Ni3Cu2 [I4/mmm, tetragonal] by r2SCAN → formation energy 0.01 eV per atom
RaHfN2 [Pbca, orthorhombic] by r2SCAN → electronic permittivity by r2SCAN 5.90